[PET-OMat-S (machine-learned potential)] full-Heusler AuBa2Sb (remark: without LO-TO splitting): highest optical phonon frequency at Γ = 89 1/cm
[DFT-PBEsol] tetragonal BaLi2P2 in I4/mmm (remark: without LO-TO splitting): highest optical phonon frequency at Γ = 399 1/cm
[DFT-PBEsol] tetragonal ordered Cs2Te0.5Se0.5 in P4/mmm (remark: without LO-TO splitting): highest optical phonon frequency at Γ = 93 1/cm
[DFT-r2SCAN] rhombohedral Na2SiSeO6 in R3, (11-20) biaxial strain, ε∥ = +2.25%, ε⊥ = 0 (remark: without LO-TO splitting): highest optical phonon frequency at Γ = 763 1/cm